Crystal  Symmetry  System  Method  Remark  Formation energy [eV/atom]  experimental value
C15 ZrV2  Fd-3m  -  WC  doubtful: it includes the strain energy of another functional's geometry  0.0  -
CoTe2  P-3m1  -  GGA-PBE  doubtful: it includes the strain energy of another functional's geometry  -0.2  CoTe2 (Pnnm): formation enthalpy = -19.5 kcal/mol (measured at 603-723 K, corrected to 298 K with estimated heat capacity change, emf cell)
A15 Nb3Ga  Pm-3n  -  PET-MAD-S 1.6 (machine-learned potential)  -  -0.2  -
tin ditelluride  -  atomically thin sheet  PBE+D3(BJ)  -  0.0  -
Cu2 Ir1 Ni1  P3m1  -  r²SCAN  doubtful: it includes the strain energy of another functional's geometry  0.1  -
Al1 In2 N1 Sb2  I$\bar{4}$m2  -  r2SCAN+D3(BJ)  doubtful: it includes the strain energy of another functional's geometry  0.1  -
ordered Hf$_{0.5}$Zr$_{0.5}$Ge$_{0.5}$Si$_{0.5}$O$_{4}$  P2  2 + 2 superlattice  MACE-MPA-0 (machine-learned potential)  -  -3.0  -
C4 Hf1 Nb1 Si2  P3m1  1 + 1 superlattice  LDA  doubtful: it includes the strain energy of another functional's geometry  0.1  -